Within r2SCAN, the point defect Pb_Si (8-fold site) in Nb5Si4 [P6_3/mcm] (site fraction 1/16) is found to have a ΔE_sub of 4.2 eV.